perovskite BaZrO3 with 6 Ca for Ba in 8 formula units, one quasi-random cell, stress-free, space group P42mc
functional: r2SCAN+rVV10
remark: not checked against measurements
mean bond length of Ca: 2.455 Å
shortest bond of Ca: 2.296 Å
effective coordination number of Ca: 6.4
largest displacement of Ca from its ideal site: 0.46 Å
mean bond length of Ba: 2.827 Å
shortest bond of Ba: 2.599 Å

perovskite BaZrO₃ with 2 Ba replaced by Ca in a supercell of 8 formula units, one quasi-random cell, stress-free, space group Pmm2
functional: r2SCAN+rVV10
remark: not checked against measurements
mean bond length of Ca: 2.597 Å
shortest bond of Ca: 2.445 Å
effective coordination number of Ca: 6.9
largest displacement of Ca from its ideal site: 0.40 Å
mean bond length of Ba: 2.869 Å
shortest bond of Ba: 2.657 Å

perovskite modification of CaZrO₃, (110) film at +2% biaxial strain, space group Pnma
functional: r2SCAN+rVV10
remark: not checked against measurements
mean bond length of Ca: 2.449 Å
shortest bond of Ca: 2.327 Å
effective coordination number of Ca: 6.2
largest displacement of Ca from its ideal site: 0.32 Å
mean bond length of Zr: 2.105 Å
shortest bond of Zr: 2.089 Å

perovskite CaTiO3 with 6 Zr for Ti in 8 formula units, one quasi-random cell, stress-free, space group P21
functional: r2SCAN+rVV10
remark: not checked against measurements
mean bond length of Ca: 2.440 Å
shortest bond of Ca: 2.287 Å
effective coordination number of Ca: 6.5
largest displacement of Ca from its ideal site: 0.37 Å
mean bond length of Zr: 2.089 Å
shortest bond of Zr: 2.064 Å

perovskite modification of CaTiO₃, (001) film at +3% biaxial strain, space group Pmn21
functional: r2SCAN+rVV10
remark: not checked against measurements
mean bond length of Ca: 2.492 Å
shortest bond of Ca: 2.302 Å
effective coordination number of Ca: 7.6
largest displacement of Ca from its ideal site: 0.29 Å
mean bond length of Ti: 1.938 Å
shortest bond of Ti: 1.869 Å

Ca₃Zr₂O₇ (Ruddlesden-Popper), (001) film at +2% biaxial strain, space group Cmc21
functional: r2SCAN+rVV10
remark: not checked against measurements
mean bond length of Ca: 2.410 Å
shortest bond of Ca: 2.244 Å
effective coordination number of Ca: 5.7
largest displacement of Ca from its ideal site: 0.41 Å
mean bond length of Zr: 2.113 Å
shortest bond of Zr: 2.057 Å

4H phase of CaSnO₃, stress-free, space group P31c
functional: r2SCAN+rVV10
remark: not checked against measurements; the 4H hexagonal cell's phonons weren't tested
mean bond length of Ca: 2.361 Å
effective coordination number of Ca: 5.6
mean bond length of Sn: 2.077 Å
effective coordination number of Sn: 5.9

rutile TiO₂ with 1 Ti replaced by Ca and 2 by Ta in a supercell of 16 formula units, lowest arrangement found, stress-free, space group P1
functional: r2SCAN+rVV10
remark: not checked against measurements; the rutile cell can't hold a distortion that may lower it
mean bond length of Ca: 2.208 Å
shortest bond of Ca: 2.188 Å
effective coordination number of Ca: 6
largest displacement of Ca from its ideal site: 0.02 Å
mean bond length of Ti: 1.954 Å
shortest bond of Ti: 1.835 Å

Ca₂ZrO₄ (Ruddlesden-Popper), (001) film at +2% biaxial strain, space group Pbca
functional: r2SCAN+rVV10
remark: not checked against measurements
mean bond length of Ca: 2.368 Å
shortest bond of Ca: 2.237 Å
effective coordination number of Ca: 5.2
largest displacement of Ca from its ideal site: 0.35 Å
mean bond length of Zr: 2.119 Å
shortest bond of Zr: 2.073 Å

wurtzite CaO, stress-free, space group P63/mmc
functional: r2SCAN+rVV10
remark: not checked against measurements; the wurtzite cell's phonons weren't tested
mean bond length of Ca: 2.320 Å
effective coordination number of Ca: 4.9

Ruddlesden-Popper Ca3Ti2O7, (001) film at 0% biaxial strain, space group Cmc21
functional: r2SCAN+rVV10
remark: not checked against measurements
mean bond length of Ca: 2.422 Å
shortest bond of Ca: 2.272 Å
effective coordination number of Ca: 6.6
largest displacement of Ca from its ideal site: 0.24 Å
mean bond length of Ti: 1.951 Å
shortest bond of Ti: 1.921 Å

perovskite CaTiO₃:La,N (1 La_Ca + 1 N_O per 8 f.u.), lowest arrangement found, stress-free, space group P1
functional: r2SCAN+rVV10
remark: not checked against measurements
mean bond length of Ca: 2.484 Å
shortest bond of Ca: 2.326 Å
effective coordination number of Ca: 7.7
largest displacement of Ca from its ideal site: 0.25 Å
mean bond length of La: 2.537 Å
shortest bond of La: 2.341 Å

perovskite (CaTiO₃)_8 cell with Sc occupying 1 and Nb occupying 1 of the Ti positions, lowest arrangement found, stress-free, space group P1
functional: r2SCAN+rVV10
remark: not checked against measurements
mean bond length of Ca: 2.456 Å
shortest bond of Ca: 2.267 Å
effective coordination number of Ca: 7.4
largest displacement of Ca from its ideal site: 0.33 Å
mean bond length of Ti: 1.956 Å
shortest bond of Ti: 1.874 Å

perovskite CaTiO3 with 3 La for Ca and 3 Al for Ti in 8 formula units, one quasi-random cell, stress-free, space group P1
functional: r2SCAN+rVV10
remark: not checked against measurements
mean bond length of Ca: 2.540 Å
shortest bond of Ca: 2.370 Å
effective coordination number of Ca: 8.8
largest displacement of Ca from its ideal site: 0.25 Å
mean bond length of La: 2.586 Å
shortest bond of La: 2.416 Å